When the reaction N-H* + Hf(NMe2)4 → N-Hf(NMe2)3* + HNMe2 (Hf(NMe2)4 = tetrakis(dimethylamido)hafnium) at a full inhibitor layer of CF3COOH (bound by CF3COOH + NH2* → C2O2F3* + NH3; 3.4 per nm²) on non-crystalline Si3N4 with 4.3 surface NH2 and 4.3 surface NH per square nanometer (1.16 nm² surface unit cell, gas-phase pressure of 10 Pa) is calculated with transition-state theory on rev-vdW-DF2//r²SCAN+rVV10 (remark: not checked against measurements; its edge-sharing tetrahedra may be unusually reactive; one patch of a glass that a learned potential made; the slab has a lower form; with estimated vibrations), the log10 of the net turnover frequency in s⁻¹ at 150 °C, neglecting competing reactions is -18.9, the log10 of the net turnover frequency in s⁻¹ at 250 °C, neglecting competing reactions is -16.5 and the log10 of the net turnover frequency in s⁻¹ at 350 °C, neglecting competing reactions is -14.9.

We ran transition-state theory on optB88-vdW//r²SCAN+rVV10 on the reaction C5H7O2* + H2O → Hacac + OH* at a full inhibitor layer of acetylacetone (enol) (bound by Hacac → C5H7O2* + ½ H2; 3.3 per nm²) on bare Mo(110) (1.54 nm² cell, gas at 10 Pa) (remark: r2SCAN+rVV10 missed its lab check on layers' densities and losses; a higher saddle may lie on the way; includes a rearrangement of the surface; the loss may only thin the layer; the reference surface relaxed to a lower form; with estimated vibrations) and found that its log10 of the net turnover frequency in s⁻¹ at 150 °C, neglecting competing reactions is -10.9, its log10 of the net turnover frequency in s⁻¹ at 250 °C, neglecting competing reactions is -7.2, its log10 of the net turnover frequency in s⁻¹ at 350 °C, neglecting competing reactions is -4.8 and its log10 of the net turnover frequency in s⁻¹ at 450 °C, neglecting competing reactions is -3.2.